{"formula": "amorphous In-Ga-Zn-O (In:Ga:Zn = 1:1:4)", "case": "O atom (bonded to 1 Ga and 3 Zn at 1.84 to 2.48 Å), defect-free, quenched sample 6", "xc": "r²SCAN", "remark": "such values missed their lab check; a learned potential made the glass; the sign means little, as η is near 1", "C_Q(¹⁷O) [MHz]": 3.35, "electric-field-gradient (EFG) asymmetry η": 0.91}
{"formula": "wurtzite GaN", "sg": "P63mc", "case": "interstitial F next to interstitial F, charge -2, Cs symmetry, local vibrational mode: the 2nd highest of 3 found about its light atoms, shared by the defect's F and F, in a phonon gap", "xc": "HSE06 at r2SCAN's lattice", "remark": "its lab check passed, but had no case like this", "vibrational wavenumber in the harmonic approximation using a cell with 72 sites and a single k point [cm⁻¹]": 427}
{"formula": "Ti2CN", "sg": "I41/amd", "case": "Sb on N's site, an ordered alloy", "xc": "PBEsol on r2SCAN geometries", "remark": "not checked against measurements", "solution energy of Sb relative to bulk Sb and N₂ [eV]": 9.67}
{"formula": "the reaction AlH2(N(CH3)2)* → AlH(N(CH3)2)* + H* on Ni2Al3(10-11)", "xc": "non-spin-polarized r2SCAN+rVV10//rev-vdW-DF2", "remark": "the same calculation in rev-vdW-DF2 missed its lab check; these minima needn't be the lowest", "forward E_b with the local minimum just ahead of the TS on the path as initial state [eV]": 0.271, "intrinsic reverse barrier from the local minimum adjoining the transition state on the product side [eV]": 0.157}
{"formula": "amorphous In-Ga-Zn oxide (In:Ga:Zn = 4:2:3)", "case": "O atom (bonded to 3 In; 2.72 Å from the defect) at interstitial H (charge -1; as a hydroxyl; nearest metals Zn at 2.4 Å, In at 2.7 Å, In at 2.8 Å, In at 2.8 Å and Ga at 3.4 Å)", "xc": "r²SCAN", "remark": "not checked against measurements; a learned potential made the glass; it may ionize in a larger cell; metals trap two of the electrons, and in HSE06 such forms are almost never as stable as charge +1; includes a lasting rearrangement of the glass; without the cell's charged background, about 0.2 eV higher per unit of positive charge; with the core hole its sign may differ", "initial-state oxygen 1s core-electron binding energy minus its mean value in the film without defects [eV]": -0.02, "O 1s binding energy shift without final-state effects, relative to the same atom in the absence of the defect [eV]": 0.03}
{"formula": "reaction SiH(CH3)3* → SiH(CH3)2* + CH3* on Ir(111) precovered with 2.5 Me-amd per nm²", "case": "1.61 nm² cell, Me-amd: N,N'-dimethylacetamidinate", "xc": "rev-vdW-DF2", "remark": "this method missed its lab check on clean surfaces' barriers", "E_TS − E_IS, with the adsorbed reactant as initial state [eV]": 1.92, "transition-state energy referenced to the vapour-phase reactant [eV]": 1.35}
{"formula": "Ru", "sg": "Fm-3m", "case": "in shear on (110) along [1-10], other stresses relaxed", "xc": "PBEsol", "remark": "past the first instability in r2SCAN", "true shear stress at a shear strain of 14% [GPa]": 20.0, "true shear stress at a shear strain of 17.5% [GPa]": 24.4, "true shear stress at a shear strain of 21% [GPa]": 27.8, "true shear stress at a shear strain of 24.5% [GPa]": 29.6, "true shear stress at a shear strain of 26.3% [GPa]": 29.9, "true shear stress at a shear strain of 28% [GPa]": 29.6}
{"formula": "4H-SiC", "sg": "P63mc", "case": "B on Si's site next to Ge on Si's site, 4H polytype, charge 0, spin 1/2, on the hexagonal site of Si and the hexagonal site of Si, about C1 symmetry, nucleus: Si with 4 C at 1.86 to 1.89 Å, 1.86 Å from the atom with the most spin, the lower in isotropic coupling's size of 2 such", "xc": "HSE06", "remark": "the isotropic part lacks core polarization", "²⁹Si A-tensor principal component of least magnitude [MHz]": 25.0, "²⁹Si hyperfine parameter A_2 (principal values ordered by magnitude) [MHz]": 25.2, "²⁹Si principal hyperfine coupling constant of largest magnitude [MHz]": 26.9}
{"formula": "monoclinic ScAl₇N₈", "sg": "Cm", "case": "substitutional Gd impurity at the Sc site, an ordered alloy, with the pure elements as reservoirs", "xc": "r2SCAN with HSE06 band edges", "remark": "the guest's 4f shell is frozen; not checked against measurements", "formation energy with the Fermi level at midgap [eV]": 2.00, "thermodynamically stable charge state at E_F = E_VBM + E_g/2 [e]": 0.00}
{"formula": "amorphous InGaO_x (In/Ga = 2/1)", "case": "O atom (bonded to 1 In and 2 Ga; 1.79 Å from the defect) at interstitial H (charge +1; as a hydroxyl; nearest metals In at 2.4 Å, In at 2.4 Å, In at 2.7 Å, Ga at 2.7 Å and Ga at 2.9 Å)", "xc": "HSE06 on r2SCAN geometries", "remark": "such values missed their lab check; a learned potential made the glass", "C_Q(¹⁷O) [MHz]": 4.18}
{"formula": "cleavage of adsorbed SiF₂I₂ into adsorbed SiF₂I and I on CoSi₂(110)", "xc": "non-spin-polarized r2SCAN+rVV10//rev-vdW-DF2", "remark": "the same calculation in rev-vdW-DF2 missed its lab check; these minima needn't be the lowest", "forward E_b with the local minimum just ahead of the TS on the path as initial state [eV]": 0.147, "intrinsic reverse barrier from the local minimum adjoining the transition state on the product side [eV]": 1.223}
{"formula": "tetragonal TiTaN₂", "sg": "I4₁/amd", "case": "substitutional Pd impurity at the N site, an ordered alloy", "xc": "RPBE on r2SCAN geometries", "remark": "not checked against measurements", "solution energy of Pd relative to bulk Pd and N₂ [eV]": 5.20}
{"formula": "cubic molybdenum", "sg": "Im3̄m", "case": "solute Zn on the (110) surface, unreconstructed, with the step along [1-11], on the vicinal (5 4 -1) surface with terraces 11.5 Å wide, one Zn per 8.1 Å of step, with Zn in place of a top-layer Mo atom in the terrace's middle", "xc": "PBEsol", "remark": "converged only to about 0.04 eV", "work-function shift Δφ with respect to the clean surface [eV]": 0.00}
{"formula": "interstitial hydrogen close to the interface between pseudomorphic Al₀.₅Ga₀.₅N and GaN(0001)", "case": "2.7 Å into the GaN from interface 1, the Ga face, (0001), of GaN against Al0.5Ga0.5N, bonded to 1 N at charge +1, bonded to 3 Ga at charge -1, Fermi level at the VBM of GaN, against H2 molecules", "xc": "HISS", "remark": "one site in one model; its depth differs with its charge; not checked against measurements", "formation energy, charge state +1 [eV]": -1.21}
{"formula": "wurtzite ZnS doped with 25% Ca on the cation sites", "case": "stress-free, one quasi-random Zn36Ca12S48 cell, uniform polarization reversal through the layered hexagonal structure", "xc": "HSE06 on r2SCAN+rVV10 geometries", "remark": "not checked against measurements", "switching barrier E_b [meV per formula unit]": 192.9}
{"formula": "TiSi₂(001) (Strukturbericht C54, clean surface)", "case": "C atom (bonded to H, C and 2 Co, and to Ti of the surface) of intact adsorbed dicobalt hexacarbonyl tert-butylacetylene, coverage 0.64 per nm²", "xc": "r2SCAN ΔSCF on r2SCAN+rVV10 geometries", "remark": "not checked against measurements; the thin slab distorts; the surface is metastable, as it has a lower form; partly dissociated, with a bond stretched by over 18%", "core-level C 1s binding-energy shift (relative to C bonded to H, C and 2 Co in gaseous CCTBA, after adding the adsorbate-free surface's work function) [eV]": -2.92, "initial-state part of the C 1s shift (relative to C bonded to H, C and 2 Co in gaseous CCTBA, after adding the adsorbate-free surface's work function) [eV]": -0.95, "final-state (screening) part of the C 1s shift (relative to C bonded to H, C and 2 Co in gaseous CCTBA, after adding the adsorbate-free surface's work function) [eV]": -1.97}
{"formula": "zinc-blende aluminum arsenide", "sg": "F4̄3m", "case": "C-H pair (C_{As}–Hᵢ), charge 0, atom: Al with 1 C at 2.02 Å and 3 As at 2.48 to 2.53 Å, 2.0 Å from the defect", "xc": "r2SCAN ΔSCF", "remark": "such values missed their lab check, which had only other elements; one k-point can split like atoms by about 0.3 eV", "Al 2p core-level shift relative to the perfect crystal [eV]": -0.07, "Al 2p initial-state CLS vs. defect-free bulk [eV]": -0.19, "final-state relaxation contribution to the Al 2p BE shift from the perfect-lattice value [eV]": 0.12}
{"formula": "bare β-Ga2O3(010)", "case": "O atom (in ClMoO2; bonded to Mo) of reacted MoO2Cl2 (split into ClMoO2 (on Ga and O) and Cl (on Ga)), coverage 0.73 per nm²", "xc": "PBEsol ΔSCF on r2SCAN+rVV10 geometries", "remark": "its lab check passed, but had no case like this; the surface is metastable, as it has a lower form; other products may be lower; less sure, as electrons probably drifted into a level that the hole pulls down", "binding energy E_b of the oxygen 1s level with respect to the vacuum level of the surface without adsorbates (calibrated to one measured line) [eV]": 536.88, "ΔBE(O 1s) vs. the substrate peak [eV]": 0.45}
{"formula": "gallium substituting for hafnium near the interface of amorphous HfO₂ on amorphous InGaZnO₄", "case": "1.7 Å into the amorphous HfO2 from interface 2, at a site bonded to 6 O", "xc": "HSE06", "remark": "one site in one model", "net spin moment, q = -1 [Bohr magnetons]": 0.00, "nearest-neighbor distance of the Ga atom, to O, charge state -1 [Å]": 1.871, "partial charge of the gallium atom from intrinsic atomic orbitals, charge state -1 [e]": 1.01}
{"formula": "the aqueous cleavage of the Si-Si bond of SiH(OSiH3)(SiH3)-SiH3 (a cluster model of silicon's native oxide) by OH⁻ with N(CH3)4⁺", "case": "3 further explicit waters, etchant at 1 mol/L, its parts already together, associative path", "xc": "ωB97M-V/SMD//B3LYP-D4", "remark": "this method missed its lab check", "electronic energy of the post-reactive complex measured from the reactants at infinite separation [kJ mol⁻¹]": -174.9}
{"formula": "the aqueous cleavage of the Sc-N bond of ScF2(H2O)-NHSc(OH)2(H2O) (a cluster model of ScN) by water", "case": "3 further explicit waters, in pure water, hydrolysis", "xc": "PBE0-D3(BJ)/SMD//B3LYP-D4", "remark": "this method missed its lab check; the metal has fewer neighbors than in many solids, so may react far more easily than its film; the metal may hold too few waters; ωB97M-V's barriers on metals are below measured ones; forms with a further bridge, which can be much lower, were left out", "Gibbs energy of activation at 25 °C taken as the largest increase from the reactants or any preceding minimum [kJ mol⁻¹]": 46.8, "log10(k_Eyring/s⁻¹) per bond at 25 °C in pure water": 4.6}
{"formula": "OH on As's site in free-standing monolayer arsenene (buckled honeycomb)", "xc": "HSE06", "remark": "depends on the cell's size; not checked against measurements", "formation energy when neutral (from O2 gas, H2 gas and solid As) [eV]": -0.57, "formation energy in the neutral charge state, As chemical potential taken from the monolayer, others from the pure elements [eV]": -0.59}
{"formula": "free-standing (100) slab of polar orthorhombic (Pca21) Hf₀.₅Zr₀.₅O₂ with 6 cation layers", "case": "polar axis c, Hf and Zr in alternate planes, 1×2 cell, bare, doped with 1 Ta for Hf and 1 N for O per 51 Å² cell, dopants in the second cation layer at the face with the lower vacuum level before doping", "xc": "r2SCAN+rVV10", "remark": "not checked against measurements; the doped film is only metastable", "average change in bond vectors upon doping, cation layer 1 counted from the side whose vacuum level is higher before doping [Å]": 0.00, "average change in bond vectors upon doping, cation layer 2 counted from the side whose vacuum level is higher before doping [Å]": 0.01, "average change in bond vectors upon doping, cation layer 3 counted from the side whose vacuum level is higher before doping [Å]": 0.01, "average change in bond vectors upon doping, cation layer 4 counted from the side whose vacuum level is higher before doping [Å]": 0.05, "average change in bond vectors upon doping, cation layer 5 counted from the side whose vacuum level is higher before doping [Å]": 0.13, "average change in bond vectors upon doping, cation layer 6 counted from the side whose vacuum level is higher before doping [Å]": 0.09}
{"formula": "cubic zirconium carbide", "sg": "Fm3̄m", "case": "substitutional Sc impurity at the Zr site, rich limits set by the pure elements or spontaneous vacancies, ignoring other compounds", "xc": "optB86b-vdW on r2SCAN geometries", "remark": "not checked against measurements", "Sc impurity formation energy in the Zr-rich limit, referenced to bulk Sc [eV]": 0.14, "Sc impurity formation energy in the C-rich limit, referenced to bulk Sc [eV]": -1.05}